Relaxed structures from a DFT study of C on Si's site near the interface of SiO2 on the polar faces of 4H-SiC (model 3)

They can include metastable forms and reference structures, such as a clean host or a free molecule. Learned potentials proposed many of the starting structures, and made any amorphous part.

A periodic cell (C92H8O62Si118, charge -1, net moment 1 μB), relaxed in r2SCAN:
280
Lattice="11.0972 0 0 -0.4268 11.089 0 -0.2774 0.1456 26.3739" pbc="T T T"
C 4.104 4.511 0.605
C 3.254 7.501 0.584
C 8.014 0.805 0.675
C 5.012 1.543 0.702
C 10.11 3.028 0.734
C 7.118 3.781 0.679
C 1.132 5.235 0.744
C 5.492 9.662 0.674
C 0.021 0.067 0.75
C 1.94 2.201 0.759
C 9.277 5.983 0.795
C 6.294 6.725 0.757
C 0.314 8.185 0.796
C 8.491 8.998 0.826
C 2.4 10.426 0.846
Si 3.699 2.769 1.245
Si 9.755 1.279 1.283
Si 6.719 2.045 1.32
Si 0.705 3.514 1.348
Si 8.83 4.259 1.333
Si 5.832 4.999 1.312
Si 2.843 5.754 1.266
Si 4.994 7.958 1.302
Si 4.175 10.903 1.292
Si -0.125 6.467 1.379
Si 8.009 7.218 1.353
Si 2.011 8.672 1.378
Si 10.212 9.459 1.413
Si 7.155 10.201 1.378
Si 1.609 0.559 1.626
C 9.713 1.29 3.203
C 6.711 2.042 3.204
C 3.706 2.779 3.168
C 0.724 3.515 3.239
C 8.831 4.251 3.221
C 5.837 4.999 3.194
C 2.861 5.746 3.17
C 7.995 7.229 3.234
C 4.99 7.962 3.19
C 7.146 10.183 3.248
C 4.159 10.908 3.206
C -0.12 6.467 3.26
C 2.023 8.68 3.261
C 10.16 9.437 3.284
C 1.599 0.557 3.411
Si 8.422 2.524 3.849
Si 5.423 3.278 3.839
Si 2.44 4.018 3.836
Si 4.559 6.236 3.834
Si 6.29 0.327 3.874
Si 3.33 1.066 3.893
Si 0.296 1.806 3.913
Si 10.533 4.745 3.887
Si 7.551 5.486 3.858
Si 1.589 6.957 3.878
Si 9.705 7.707 3.888
Si 6.703 8.447 3.856
Si 3.727 9.188 3.868
Si 0.751 9.899 3.949
Si 8.864 10.665 3.879
C 8.431 2.517 5.739
C 5.434 3.281 5.731
C 2.444 4.016 5.734
C 7.551 5.482 5.746
C 4.557 6.244 5.707
C 6.704 8.444 5.744
C 6.301 0.336 5.778
C 3.32 1.064 5.772
C 0.312 1.796 5.787
C 10.529 4.737 5.792
C 1.582 6.963 5.765
C 9.699 7.703 5.771
C 3.725 9.201 5.758
C 0.747 9.913 5.817
C 8.859 10.654 5.765
Si 1.606 0.564 6.408
Si 9.709 1.287 6.391
Si 6.731 2.084 6.408
Si 3.737 2.794 6.377
Si 0.743 3.522 6.397
Si 8.802 4.232 6.415
Si 5.833 5.013 6.411
Si 2.87 5.741 6.38
Si -0.126 6.466 6.402
Si 7.985 7.203 6.376
Si 4.992 7.952 6.376
Si 2.027 8.682 6.412
Si 10.131 9.419 6.415
Si 7.147 10.162 6.382
Si 4.169 10.923 6.396
C 3.735 2.795 8.248
C 5.748 5.091 8.208
C 7.99 7.199 8.249
C 1.613 0.558 8.299
C 9.741 1.255 8.26
C 6.841 2.156 8.324
C 0.756 3.507 8.278
C 8.74 4.123 8.329
C 2.829 5.743 8.263
C -0.148 6.445 8.287
C 4.989 7.984 8.257
C 2.022 8.687 8.298
C 10.14 9.41 8.303
C 7.162 10.146 8.262
C 4.191 10.95 8.273
Si 6.266 6.7 8.833
Si 8.039 0.784 8.874
Si 5.053 1.617 8.882
Si 2.053 2.29 8.916
Si 10.146 2.972 8.887
Si 4.159 4.531 8.851
Si 1.155 5.237 8.909
Si 9.222 5.928 8.89
Si 3.299 7.446 8.907
Si 0.311 8.179 8.943
Si 8.436 8.901 8.918
Si 5.445 9.682 8.88
Si 2.474 10.421 8.914
Si -0.52 11.131 8.93
C 7.491 3.432 8.983
C 7.245 3.67 10.504
C 8.032 0.736 10.741
C 6.324 6.715 10.718
C 5.011 1.537 10.76
C 2.062 2.278 10.827
C 10.183 2.963 10.761
C 4.143 4.484 10.752
C 1.177 5.231 10.811
C 9.315 5.964 10.77
C 3.304 7.429 10.822
C 8.465 8.886 10.834
C 5.453 9.648 10.767
C 2.468 10.401 10.809
C -0.524 11.136 10.845
C 0.341 8.196 10.864
Si 5.912 4.947 11.166
Si 6.756 1.998 11.251
Si 8.903 4.211 11.278
Si 1.621 0.551 11.437
Si 9.686 1.273 11.431
Si 3.777 2.783 11.45
Si 0.759 3.502 11.41
Si 8.02 7.141 11.42
Si 5.035 7.907 11.369
Si 7.168 10.119 11.384
Si 4.185 10.89 11.381
Si 2.884 5.692 11.451
Si -0.086 6.464 11.455
Si 2.059 8.689 11.479
Si 10.157 9.422 11.512
C 5.894 4.954 13.022
C 6.74 1.99 13.066
C 8.92 4.235 13.106
C 5.045 7.869 13.249
C 1.623 0.581 13.324
C 0.727 3.508 13.295
C 7.155 10.099 13.263
C 4.206 10.876 13.269
C 9.631 1.287 13.362
C 3.809 2.778 13.438
C 2.885 5.668 13.422
C -0.051 6.475 13.38
C 8.038 7.098 13.353
C 2.094 8.715 13.418
C 10.168 9.448 13.485
Si 6.341 0.329 13.755
Si 0.257 1.786 13.844
Si 8.298 2.645 13.847
Si 5.667 3.296 13.843
Si 7.547 5.252 13.834
Si 4.67 6.11 13.803
Si 6.754 8.34 13.832
Si 3.381 1.021 13.908
Si 10.524 4.745 13.871
Si 3.869 9.148 13.946
Si 2.409 3.91 14.032
Si 1.668 6.987 14.017
Si 9.725 7.668 14.011
Si 8.792 10.649 14.001
Si 0.823 9.984 14.064
C 7.165 3.732 15.075
O 6.46 0.559 15.376
O 4.908 5.896 15.424
O 3.446 0.847 15.537
O 0.116 1.854 15.461
O 10.214 4.804 15.509
H 9.705 7.631 15.496
O 6.719 8.246 15.462
O 4.231 9.129 15.586
O 8.466 10.666 15.641
O 2.074 3.633 15.675
O 1.782 7.2 15.66
O 1.038 10.236 15.716
H 7.158 3.737 16.161
Si 7.11 11.092 16.443
Si 1.042 2.641 16.518
Si 5.555 8.729 16.475
Si 2.425 0.164 16.585
Si 4.733 6.014 17.017
Si 10.529 4.87 17.089
Si 1.885 6.741 17.203
O 1.733 1.441 17.341
O 6.292 9.94 17.27
O 3.195 5.843 17.433
O 7.905 1.184 17.468
O 0.032 3.424 17.515
O 0.599 5.872 17.486
O 5.222 7.5 17.476
O 5.52 4.831 17.77
O 2.758 10.528 17.804
O 9.341 5.471 18.023
O 1.869 7.823 18.412
Si 7.604 1.651 18.961
O 7.044 3.166 19.018
Si 5.732 4.095 19.188
Si 9.647 6.259 19.434
O 10.535 7.634 19.408
Si 2.602 10.526 19.413
O 4.473 3.171 19.626
O 6.531 0.669 19.695
Si 0.94 8.203 19.697
O 8.999 1.593 19.786
O 1.176 9.817 19.808
O 3.849 9.611 19.924
O 8.197 6.675 20.001
O 3.076 0.93 20.06
O 5.988 5.226 20.313
O 10.436 5.173 20.362
O 5.906 7.878 20.504
Si 3.852 2.177 20.758
Si 6.789 6.552 20.773
Si 4.794 8.928 21.043
O 1.38 7.623 21.157
Si 6.281 0.597 21.308
Si 9.052 1.691 21.393
O 5.029 1.542 21.676
O 2.922 3.045 21.75
O 9.407 3.193 21.823
Si 10.359 4.493 21.826
O 5.587 10.156 21.765
O 10.126 0.666 22.016
O 7.603 1.238 21.988
O 3.837 8.108 22.044
O 2.79 5.691 22.092
Si 2.479 7.272 22.296
O 0.695 4.127 22.449
O 7.116 6.373 22.353
Si 2.297 4.246 22.629
O 9.651 5.565 22.785
O 8.726 9.651 23.264
Si 8.255 6 23.429
Si 9.49 11.069 23.46
O 2.012 7.609 23.847
O -0.137 11.031 24.125
O 2.707 4.185 24.208
O 8.654 7.29 24.296
Si 8.042 8.751 24.428
O 9.016 0.85 24.47
O 7.766 4.915 24.492
O 6.435 8.629 24.519
O 5.275 4.155 24.608
O 7.125 2.442 24.666
O 3.95 9.124 24.68
O 5.952 11.115 24.663
O 4.058 6.416 24.753
Si 3.908 4.834 25.117
Si 3.155 7.746 25.054
Si 7.578 1.006 25.201
Si 6.749 3.891 25.205
Si 5.372 9.688 25.197
Si 0.809 0.407 25.576
O 1.344 1.984 25.708
O 8.523 9.446 25.796
O 1.737 10.567 25.791
H 4.742 1.671 25.977
H 9.868 3.199 26.01
H 0.792 5.371 26.019
H 6.039 6.867 26.037
H 9.037 6.142 26.081
H 0.034 8.336 26.072

A periodic cell (C92H8O62Si118, charge +1, net moment 1 μB), relaxed in r2SCAN:
280
Lattice="11.0972 0 0 -0.4268 11.089 0 -0.2774 0.1456 26.3739" pbc="T T T"
C 4.112 4.505 0.601
C 3.262 7.494 0.585
C 0.028 0.061 0.746
C 8.021 0.797 0.669
C 5.018 1.536 0.697
C 10.118 3.022 0.727
C 7.125 3.775 0.672
C 1.141 5.229 0.744
C 5.497 9.656 0.674
C 1.947 2.194 0.754
C 9.285 5.978 0.792
C 6.3 6.719 0.758
C 0.322 8.179 0.793
C 8.497 8.991 0.822
C 2.407 10.42 0.845
Si 3.705 2.763 1.228
Si 9.762 1.271 1.264
Si 6.728 2.037 1.299
Si 0.712 3.508 1.335
Si 8.837 4.252 1.312
Si 5.838 4.99 1.295
Si 2.854 5.749 1.255
Si 8.016 7.213 1.339
Si 4.999 7.952 1.292
Si 4.182 10.895 1.28
Si -0.118 6.462 1.367
Si 2.019 8.666 1.369
Si 10.218 9.454 1.399
Si 7.16 10.196 1.366
Si 1.614 0.552 1.617
C 9.721 1.283 3.196
C 6.718 2.035 3.196
C 3.711 2.772 3.166
C 0.73 3.51 3.237
C 8.84 4.245 3.214
C 5.846 4.991 3.194
C 2.869 5.739 3.174
C 8.003 7.225 3.232
C 4.997 7.954 3.195
C 7.152 10.177 3.247
C 4.165 10.902 3.206
C -0.113 6.462 3.259
C 2.029 8.674 3.262
C 10.166 9.432 3.281
C 1.605 0.551 3.409
Si 8.431 2.516 3.822
Si 5.427 3.265 3.812
Si 2.445 4.011 3.822
Si 7.564 5.482 3.831
Si 4.567 6.229 3.817
Si 6.71 8.444 3.843
Si 6.295 0.321 3.857
Si 3.334 1.058 3.88
Si 0.302 1.799 3.899
Si 10.54 4.74 3.87
Si 1.596 6.952 3.868
Si 9.714 7.704 3.874
Si 3.732 9.182 3.857
Si 0.757 9.893 3.939
Si 8.871 10.659 3.865
C 8.438 2.51 5.725
C 5.436 3.269 5.726
C 2.447 4.01 5.734
C 7.563 5.48 5.74
C 4.563 6.238 5.718
C 6.71 8.441 5.744
C 6.305 0.335 5.778
C 3.323 1.057 5.771
C 0.316 1.791 5.784
C 10.53 4.734 5.792
C 1.589 6.957 5.767
C 9.707 7.7 5.769
C 3.732 9.194 5.76
C 0.752 9.908 5.816
C 8.864 10.651 5.762
Si 5.848 4.999 6.328
Si 1.607 0.558 6.399
Si 9.715 1.281 6.371
Si 6.745 2.078 6.372
Si 3.731 2.784 6.362
Si 0.741 3.517 6.382
Si 8.808 4.219 6.379
Si 2.868 5.732 6.369
Si -0.12 6.465 6.393
Si 7.997 7.209 6.361
Si 5.001 7.954 6.365
Si 2.031 8.678 6.406
Si 10.138 9.417 6.407
Si 7.153 10.164 6.367
Si 4.171 10.918 6.386
C 3.728 2.784 8.247
C 5.712 5.127 8.175
C 8.002 7.206 8.248
C 1.608 0.556 8.297
C 9.731 1.266 8.254
C 6.82 2.222 8.319
C 0.739 3.517 8.275
C 8.673 4.141 8.325
C 2.849 5.739 8.262
C -0.138 6.447 8.286
C 4.994 7.964 8.256
C 2.027 8.682 8.3
C 10.143 9.415 8.302
C 7.153 10.161 8.257
C 4.19 10.941 8.271
Si 8.052 0.776 8.884
Si 5.027 1.597 8.901
Si 2.036 2.278 8.925
Si 10.155 2.958 8.898
Si 4.113 4.495 8.884
Si 1.156 5.239 8.92
Si 9.241 5.954 8.912
Si 6.302 6.748 8.864
Si 3.297 7.447 8.922
Si 8.448 8.919 8.927
Si 5.444 9.68 8.889
Si 2.468 10.417 8.921
Si -0.52 11.131 8.936
C 7.449 3.472 8.967
Si 0.315 8.185 8.951
C 7.23 3.683 10.46
C 8.02 0.748 10.737
C 6.33 6.711 10.729
C 4.991 1.531 10.765
C 2.051 2.283 10.829
C 10.168 2.974 10.757
C 4.146 4.478 10.763
C 1.178 5.236 10.816
C 9.321 5.984 10.778
C 3.302 7.429 10.829
C 8.461 8.896 10.837
C 5.448 9.646 10.771
C 2.459 10.404 10.811
C -0.534 11.146 10.846
C 0.338 8.204 10.869
Si 5.888 4.969 11.215
Si 6.724 1.991 11.252
Si 8.908 4.243 11.281
Si 1.613 0.554 11.45
Si 9.678 1.279 11.448
Si 0.754 3.51 11.424
Si 8.027 7.156 11.448
Si 5.026 7.912 11.39
Si 7.16 10.122 11.397
Si 4.172 10.883 11.398
Si 3.761 2.776 11.478
Si 2.878 5.701 11.476
Si -0.077 6.477 11.477
Si 2.053 8.695 11.494
Si 10.155 9.43 11.529
C 5.89 4.959 13.039
C 6.732 2.004 13.055
C 8.904 4.243 13.096
C 1.615 0.587 13.328
C 0.715 3.514 13.297
C 5.04 7.873 13.258
C 7.149 10.107 13.265
C 4.201 10.882 13.275
C 9.621 1.295 13.363
C 3.801 2.781 13.445
C 2.88 5.671 13.429
C -0.054 6.481 13.393
C 8.034 7.106 13.366
C 2.09 8.723 13.42
C 10.162 9.456 13.489
Si 6.335 0.337 13.762
Si 8.29 2.651 13.849
Si 4.66 6.119 13.83
Si 3.371 1.022 13.925
Si 0.25 1.791 13.857
Si 5.659 3.297 13.861
Si 10.513 4.751 13.883
Si 7.544 5.258 13.854
Si 6.747 8.349 13.851
Si 2.397 3.913 14.048
Si 1.668 6.998 14.037
Si 9.724 7.678 14.03
Si 3.863 9.155 13.961
Si 8.785 10.655 14.014
Si 0.818 9.991 14.079
C 7.162 3.732 15.079
O 6.47 0.588 15.371
O 4.914 5.891 15.434
O 3.438 0.845 15.545
O 0.101 1.864 15.466
O 10.169 4.792 15.503
H 9.702 7.641 15.511
O 6.709 8.251 15.472
O 4.23 9.142 15.588
O 8.457 10.671 15.642
O 2.061 3.632 15.674
O 1.811 7.227 15.661
O 1.03 10.243 15.719
H 7.159 3.732 16.164
Si 1.027 2.646 16.533
Si 5.546 8.738 16.493
Si 7.106 11.11 16.457
Si 2.418 0.165 16.605
Si 4.726 6.012 17.037
Si 10.504 4.878 17.09
Si 1.882 6.747 17.21
O 1.721 1.445 17.344
O 6.279 9.959 17.267
O 3.183 5.83 17.421
O 0.577 5.893 17.422
O 7.911 1.202 17.468
O 0.018 3.438 17.515
O 5.201 7.507 17.478
O 5.522 4.837 17.78
O 2.751 10.523 17.81
O 9.325 5.482 18.023
O 1.866 7.811 18.424
Si 7.61 1.661 18.97
O 7.047 3.173 19.015
Si 5.732 4.093 19.202
Si 9.635 6.26 19.445
O 10.531 7.629 19.405
Si 2.6 10.522 19.427
O 4.472 3.166 19.623
O 6.541 0.669 19.693
Si 0.931 8.2 19.709
O 9.007 1.604 19.786
O 1.174 9.812 19.812
O 3.85 9.608 19.922
O 8.189 6.675 20.012
O 3.075 0.929 20.061
O 5.984 5.221 20.328
O 10.43 5.162 20.352
O 5.894 7.871 20.508
Si 3.855 2.174 20.761
Si 6.781 6.55 20.786
Si 4.791 8.928 21.049
O 1.37 7.615 21.165
Si 6.288 0.594 21.308
Si 9.059 1.691 21.395
O 5.036 1.541 21.674
O 2.928 3.043 21.753
O 9.412 3.191 21.836
Si 10.362 4.492 21.822
O 5.59 10.154 21.767
O 10.135 0.662 22.01
O 7.612 1.231 21.989
O 2.802 5.692 22.096
O 3.827 8.119 22.054
Si 2.477 7.269 22.296
O 0.698 4.134 22.446
O 7.111 6.378 22.367
Si 2.3 4.246 22.623
O 9.655 5.573 22.773
O 8.732 9.643 23.262
Si 8.263 5.999 23.426
Si 9.499 11.06 23.447
O 2.012 7.598 23.855
O -0.129 11.018 24.119
O 2.707 4.185 24.209
O 8.661 7.281 24.311
Si 8.051 8.743 24.423
O 9.031 0.838 24.472
O 7.784 4.91 24.495
O 6.444 8.619 24.529
O 5.282 4.149 24.606
O 7.133 2.435 24.665
O 3.951 9.122 24.687
O 5.957 11.108 24.663
O 4.074 6.415 24.761
Si 3.16 7.74 25.043
Si 3.914 4.83 25.102
Si 7.589 0.997 25.185
Si 6.76 3.887 25.188
Si 5.378 9.682 25.187
Si 0.818 0.4 25.562
O 1.352 1.977 25.709
O 8.531 9.441 25.796
O 1.743 10.559 25.794
H 4.747 1.662 25.972
H 9.878 3.194 26.002
H 0.805 5.367 26.018
H 6.043 6.864 26.037
H 9.043 6.143 26.076
H 0.044 8.33 26.069

A periodic cell (C92H8O62Si118, charge +1, net moment 1 μB), relaxed in r2SCAN:
280
Lattice="11.0972 0 0 -0.4268 11.089 0 -0.2774 0.1456 26.3739" pbc="T T T"
C 4.119 4.487 0.602
C 3.269 7.474 0.59
C 0.032 0.044 0.745
C 8.027 0.78 0.666
C 5.023 1.516 0.696
C 10.126 3.003 0.727
C 7.132 3.755 0.671
C 5.503 9.634 0.675
C 1.953 2.175 0.755
C 1.152 5.211 0.752
C 9.296 5.957 0.791
C 6.309 6.699 0.756
C 0.328 8.159 0.794
C 8.506 8.974 0.812
C 2.408 10.399 0.838
Si 3.711 2.744 1.229
Si 9.766 1.254 1.265
Si 6.733 2.019 1.298
Si 0.72 3.489 1.337
Si 8.844 4.232 1.311
Si 5.845 4.971 1.293
Si 2.866 5.73 1.265
Si 8.026 7.195 1.331
Si 5.007 7.928 1.296
Si 4.183 10.872 1.271
Si -0.109 6.443 1.37
Si 2.024 8.645 1.37
Si 10.224 9.437 1.397
Si 7.17 10.174 1.357
Si 1.618 0.533 1.615
C 9.723 1.268 3.199
C 6.721 2.01 3.196
C 3.716 2.751 3.167
C 0.736 3.491 3.239
C 8.847 4.226 3.212
C 5.858 4.967 3.19
C 2.886 5.717 3.189
C 8.015 7.207 3.223
C 5.006 7.922 3.203
C 7.163 10.151 3.233
C 4.161 10.873 3.193
C -0.102 6.443 3.262
C 2.034 8.65 3.262
C 10.173 9.416 3.28
C 1.609 0.533 3.409
Si 6.294 0.282 3.829
Si 8.432 2.501 3.828
Si 5.432 3.247 3.811
Si 2.45 3.989 3.829
Si 7.573 5.467 3.82
Si 4.589 6.194 3.84
Si 6.721 8.421 3.837
Si 3.339 1.036 3.877
Si 0.305 1.782 3.902
Si 10.546 4.722 3.871
Si 1.609 6.928 3.873
Si 9.724 7.687 3.872
Si 3.739 9.152 3.854
Si 0.765 9.874 3.939
Si 8.876 10.643 3.864
C 6.292 0.268 5.726
C 8.424 2.505 5.741
C 5.44 3.246 5.724
C 2.448 3.987 5.739
C 7.578 5.479 5.721
C 6.721 8.416 5.737
C 3.327 1.033 5.769
C 0.314 1.778 5.786
C 10.534 4.722 5.793
C 4.608 6.181 5.765
C 1.613 6.928 5.773
C 9.723 7.689 5.769
C 3.738 9.148 5.755
C 0.762 9.889 5.817
C 8.866 10.64 5.762
Si 6.713 2.004 6.324
Si 1.607 0.544 6.399
Si 9.707 1.279 6.377
Si 3.733 2.763 6.363
Si 0.738 3.503 6.391
Si 8.803 4.237 6.379
Si 5.913 4.949 6.369
Si 2.895 5.698 6.383
Si -0.101 6.451 6.388
Si 8.012 7.201 6.354
Si 5.019 7.916 6.366
Si 2.038 8.651 6.407
Si 10.145 9.411 6.407
Si 7.155 10.136 6.359
Si 4.164 10.872 6.372
C 6.657 1.813 8.165
C 3.722 2.768 8.247
C 8.026 7.213 8.246
C 7.157 10.116 8.25
C 1.602 0.552 8.296
C 9.705 1.284 8.254
C 0.709 3.517 8.283
C 8.647 4.237 8.326
C 6.056 4.864 8.325
C 2.926 5.695 8.277
C -0.091 6.454 8.282
C 5.018 7.901 8.259
C 2.034 8.652 8.3
C 10.15 9.422 8.302
C 4.146 10.855 8.255
Si 10.99 0.062 8.933
Si 8.019 0.756 8.855
Si 4.963 1.51 8.863
Si 2.016 2.284 8.923
Si 10.082 3.001 8.906
Si 4.202 4.451 8.921
Si 1.192 5.225 8.924
Si 9.295 6.017 8.906
Si 6.346 6.738 8.891
Si 3.311 7.421 8.93
Si 8.455 8.922 8.923
Si 5.446 9.644 8.884
Si 2.444 10.386 8.917
C 7.259 4.162 8.971
Si 0.328 8.192 8.953
C 7.184 3.858 10.461
C 8.009 0.784 10.714
C 4.986 1.55 10.732
C 6.323 6.744 10.749
C -0.115 0.074 10.843
C 2.042 2.296 10.829
C 10.15 2.996 10.766
C 4.14 4.492 10.794
C 1.177 5.249 10.821
C 9.327 6.013 10.772
C 3.301 7.439 10.837
C 8.457 8.919 10.834
C 5.442 9.662 10.764
C 2.454 10.416 10.809
C 0.339 8.221 10.87
Si 6.723 2.051 11.181
Si 8.903 4.27 11.284
Si 5.858 5.017 11.279
Si 1.605 0.567 11.446
Si 9.668 1.298 11.435
Si 0.744 3.524 11.423
Si 5.019 7.939 11.399
Si 7.152 10.152 11.385
Si 4.17 10.904 11.386
Si 3.755 2.784 11.476
Si 2.869 5.713 11.489
Si -0.075 6.496 11.479
Si 8.027 7.18 11.458
Si 2.052 8.71 11.498
Si 10.152 9.449 11.526
C 6.726 2.059 12.998
C 8.896 4.278 13.098
C 5.869 5.005 13.088
C 1.607 0.606 13.325
C 0.707 3.534 13.297
C 5.032 7.903 13.266
C 7.142 10.138 13.253
C 4.197 10.912 13.264
C 9.611 1.319 13.351
C 3.794 2.797 13.446
C 2.871 5.693 13.443
C -0.058 6.505 13.395
C 8.029 7.134 13.375
C 2.084 8.744 13.425
C 10.155 9.479 13.485
Si 6.334 0.382 13.727
Si 8.281 2.677 13.828
Si 3.363 1.041 13.924
Si 0.24 1.811 13.851
Si 5.65 3.322 13.858
Si 10.507 4.775 13.884
Si 7.537 5.285 13.873
Si 4.643 6.157 13.86
Si 6.74 8.382 13.852
Si 1.66 7.02 14.046
Si 9.72 7.704 14.033
Si 3.857 9.188 13.96
Si 8.778 10.682 14.005
Si 2.389 3.931 14.052
Si 0.809 10.012 14.077
C 7.159 3.735 15.077
O 6.48 0.655 15.334
O 3.429 0.853 15.543
O 0.089 1.877 15.46
O 10.168 4.819 15.506
O 4.897 5.943 15.463
H 9.705 7.67 15.514
O 6.701 8.29 15.475
O 4.217 9.176 15.587
O 8.446 10.703 15.632
O 2.05 3.646 15.677
O 1.797 7.241 15.673
O 1.016 10.26 15.717
H 7.161 3.717 16.163
Si 7.096 11.161 16.435
Si 1.012 2.658 16.531
Si 5.535 8.781 16.492
Si 2.406 0.178 16.604
Si 10.498 4.893 17.094
Si 4.724 6.06 17.065
Si 1.872 6.765 17.223
O 6.257 10.02 17.245
O 1.71 1.459 17.341
O 0.582 5.889 17.441
O 7.901 1.246 17.454
O -0.002 3.445 17.511
O 3.183 5.868 17.452
O 5.198 7.56 17.494
O 5.529 4.885 17.801
O 2.732 10.532 17.811
O 9.318 5.504 18.022
O 1.843 7.837 18.429
Si 7.607 1.683 18.964
O 7.045 3.196 19.023
Si 5.728 4.115 19.211
O 10.517 7.643 19.421
Si 2.591 10.531 19.428
Si 9.626 6.27 19.45
O 4.467 3.18 19.612
O 6.538 0.686 19.682
Si 0.917 8.215 19.722
O 9.005 1.61 19.777
O 1.165 9.826 19.829
O 3.843 9.615 19.917
O 8.178 6.676 20.02
O 3.074 0.94 20.056
O 10.424 5.165 20.347
O 5.973 5.226 20.355
O 5.886 7.878 20.515
Si 3.854 2.186 20.752
Si 6.772 6.558 20.8
Si 4.782 8.938 21.047
O 1.36 7.621 21.173
Si 6.286 0.606 21.297
Si 9.062 1.687 21.386
O 5.038 1.558 21.664
O 2.926 3.053 21.745
O 9.423 3.182 21.833
Si 10.361 4.492 21.816
O 5.583 10.167 21.757
O 10.132 0.649 21.999
O 7.613 1.233 21.981
O 2.805 5.699 22.095
O 3.816 8.134 22.054
Si 2.473 7.274 22.299
O 0.7 4.145 22.442
O 7.106 6.393 22.381
Si 2.301 4.253 22.619
O 9.646 5.567 22.767
O 8.74 9.627 23.255
Si 8.261 5.994 23.43
Si 9.501 11.048 23.438
O 2.014 7.589 23.862
O -0.127 11.012 24.113
O 2.707 4.182 24.205
O 8.67 7.268 24.321
Si 8.061 8.732 24.42
O 9.031 0.822 24.463
O 7.78 4.899 24.493
O 6.453 8.608 24.527
O 5.282 4.13 24.606
O 7.137 2.42 24.662
O 3.956 9.105 24.69
O 5.957 11.094 24.667
O 4.08 6.401 24.762
Si 3.165 7.724 25.048
Si 3.916 4.816 25.102
Si 7.593 0.982 25.182
Si 6.762 3.871 25.186
Si 5.384 9.664 25.188
Si 0.819 0.384 25.559
O 1.36 1.959 25.709
O 8.545 9.432 25.79
O 1.739 10.535 25.789
H 4.752 1.646 25.97
H 9.887 3.174 26.002
H 0.823 5.352 26.026
H 6.047 6.846 26.034
H 9.06 6.119 26.075
H 0.049 8.309 26.069
